Calculated properties

amorphous InGaZnO4, O atom (bonded to 2 Ga and 2 Zn; 3.62 Å from the defect) at interstitial H (charge -1; as H on metal; nearest metals Zn at 1.7 Å, In at 2.1 Å, Zn at 2.9 Å, Ga at 3.0 Å and In at 3.2 Å) by HSE06 on r2SCAN geometries (remark: such values missed their lab check; a learned potential made the glass; usually not the lowest form at this charge; includes a lasting rearrangement of the glass) -> quadrupole coupling C_Q of ¹⁷O 2.61 MHz